{"formula": "a-SiO2 (4.1 OH/nm²)", "case": "tetrakis(dimethylamido)titanium adsorbed on a full inhibitor layer of acetic acid (bound by AcOH + OH* → C2H3O2* + H2O; 3.4 per nm²), less one molecule per cell,, surface cell area 1.45 nm², p = 10 Pa", "xc": "transition-state theory on HSE06-D3(BJ)//r²SCAN+rVV10", "remark": "not checked against measurements; one patch of a glass that a learned potential made; the slab has a lower form; with estimated vibrations", "log10 of the equilibrium fractional coverage by the intact molecule at 250 °C, ignoring reactions": -7.5}